crystal	space group	system	method	surface energy [J/m²]
Lu$_2$Ta$_3$ReRu$_8$OsSn$_5$	No. 25	(001)-oriented surface	r2SCAN	1.64
Fe2P-type Pt$_2$Ge	-	(10$\bar{1}$1)-oriented surface	r2SCAN	1.29
ordered Zr$_{0.5}$Ti$_{0.5}$Mn	No. 225	(100)-oriented surface	r2SCAN	1.53
CdIn$_2$GeAs$_4$	No. 121	(211)-oriented surface	r2SCAN+rVV10	0.77